DFT results

At the r²SCAN level, NbC (Fm-3m) (in tension along [110], other stresses relaxed) (remark: past the first instability in r2SCAN) shows a bond distance r_Nb–C (bond with the largest elongation, ε<sub>tensile</sub> = 25%) of 2.468 Å, a bond distance r_Nb–C (bond with the largest elongation, ε<sub>tensile</sub> = 27.5%) of 2.496 Å, a bond distance r_Nb–C (bond with the largest elongation, ε<sub>tensile</sub> = 30%) of 2.526 Å, a bond distance r_Nb–C (bond with the largest elongation, ε<sub>tensile</sub> = 32.5%) of 2.556 Å, a bond distance r_Nb–C (bond with the largest elongation, ε<sub>tensile</sub> = 35%) of 2.587 Å and a bond distance r_Nb–C (bond with the largest elongation, ε<sub>tensile</sub> = 37.5%) of 2.618 Å.